Computed values

Crystal	Space group	Case	Theory	Remark	Result	expt.
cubic Fe7Co	Im-3m, no. 229	neutral vacant iron site (next to 8 Fe), 32-site supercell	DFT (PBEsol)	-	avg. 1NN radial relaxation around the defect (+ outward, − inward) -0.069 Å; maximum host-atom displacement 0.069 Å	-
pseudocubic CdIn2Se4	-	neutral vacant selenium site, 28-site supercell	DFT (PBEsol)	-	calculated largest gap near E_F 1.185 eV; calculated HOMO-LUMO gap 1.185 eV	undoped CdIn2Se4 (pseudocubic, P-42m): band gap 1.61 eV (300 K, indirect, optical)
CdHgZnSe3	Imm2	neutral Hg vacancy, 30-atom cell	DFT (PBE)	doubtful: the moment doesn't fit the electron count, so bands are partly filled on this k-mesh	net spin magnetisation per cell 1.199 μB; largest on-site spin moment 0.194 μB	-
WO2	-	(110) surface slab, roughly 10 Å in thickness, outermost O sites occupied by Se	DFT (PBEsol)	-	E_vac − E_F 4.56 eV	-
orthorhombic FeCoB2	Pmn2_1, no. 31	(100) surface plane, 7.5 Å thin film	WC	-	E_vac − E_F 4.94 eV	-
zincblende GaBi	-	(110) surface plane, 9.0 Å thin film	vdW-DF-cx	doubtful: the gap is so narrow that the bands may be crossed or inverted	calculated band gap E_g 0.12 eV	-
trigonal Y3C2I	P-3m1, no. 164	(11-20) surface plane, 3.7 Å thin film	DFT (PBE)	-	surface formation energy 0.89 J m-2	-
HfZr2CN2	P3m1	-	BLYP	-	N(E) within ~0.4 eV of E_F 0.307 states/eV per atom	-